{"compound": "Ag2NiGaF7", "space_group": "Imma", "system": "(011) surface, ending in F (out of 3 F) over F, 2 F, AgNi2Ga, 2 F, F, 3 F and F, from the bulk band edges", "method": "r2SCAN+U", "ionization energy [eV]": 7.56}
{"compound": "Ga₂SnTe(110) surface", "space_group": "No. 122", "system": "terminated by a half layer of Ga₂SnTe, with Ga₂SnTe and Ga₂SnTe beneath, from the bulk band edges", "method": "hybrid DFT (HSE06)", "ionization energy [eV]": 4.77}
{"compound": "ZnCoPdO₄(110) surface", "space_group": "No. 74", "system": "CoPdO₄-terminated, with Zn beneath, from the bulk band edges", "method": "hybrid DFT (HSE06)", "ionization energy [eV]": 6.82}
{"compound": "ordered AgIn₀.₅Ga₀.₅Se₂(101) surface", "space_group": "No. 82", "system": "Ag-terminated, with Se and Ag beneath, from the bulk band edges", "method": "hybrid DFT (HSE06)", "ionization energy [eV]": 5.83}
{"compound": "orthorhombic CaHfO₃(010) surface", "space_group": "No. 62", "system": "O-terminated, with Hf beneath, from the bulk band edges", "method": "DFT (r2SCAN)", "ionization energy [eV]": 6.38}
{"compound": "perovskite TlCrO₃(100) surface", "system": "terminated by 2 O, with TlO beneath, from the bulk band edges", "method": "r2SCAN+U", "ionization energy [eV]": 5.90}
{"compound": "Dy₃InS₆(110) surface", "space_group": "No. 58", "system": "terminated by S (out of In₂S₄), with S beneath, from the bulk band edges", "method": "hybrid DFT (HSE06)", "remark": "4f levels left out", "ionization energy [eV]": 6.34}
{"compound": "Li₂AgSb(331) surface", "space_group": "No. 216", "system": "terminated by a half layer of Li, with Li and Sb beneath, from the bulk band edges", "method": "hybrid DFT (HSE06)", "ionization energy [eV]": 3.42}
{"compound": "NiC₆N₂H₄Br₂(100) surface", "space_group": "No. 26", "system": "terminated by a half layer of Br, with NiC₆N₂H₄ beneath, from the bulk band edges", "method": "hybrid DFT (HSE06)", "ionization energy [eV]": 7.10}
{"compound": "Ba2Ti6O13", "space_group": "C2/m", "system": "(100) surface, ending in half a plane of O over Ba, from the bulk band edges", "method": "r2SCAN+U", "ionization energy [eV]": 2.94}
{"compound": "Ta₂O₅(100) surface", "space_group": "No. 12", "system": "O-terminated, with TaO beneath, from the bulk band edges", "method": "DFT (r2SCAN)", "ionization energy [eV]": 7.18}
{"compound": "RbBF4", "space_group": "Pnma", "system": "(210) surface, ending in F over F and RbBF2, from the bulk band edges", "method": "DFT (r2SCAN)", "ionization energy [eV]": 9.53}
{"compound": "ZnInAlO₄(001) surface", "space_group": "No. 63", "system": "terminated by a half layer of In, with O beneath, from the bulk band edges", "method": "DFT (r2SCAN)", "ionization energy [eV]": 5.95}
{"compound": "Sc₆IrO₁₂(112̄0) surface", "space_group": "No. 148", "system": "Sc-terminated, with O beneath, from the bulk band edges", "method": "DFT (r2SCAN)", "ionization energy [eV]": 4.76}
{"compound": "double perovskite Sr₂YSbO₆(001) surface", "system": "terminated by 2 O, with YSb beneath, from the bulk band edges", "method": "hybrid DFT (HSE06)", "ionization energy [eV]": 6.53}
{"compound": "Rb₂AgAsS₄(001) surface", "space_group": "No. 2", "system": "Ag-terminated, with 2 S beneath, from the bulk band edges", "method": "hybrid DFT (HSE06)", "ionization energy [eV]": 5.13}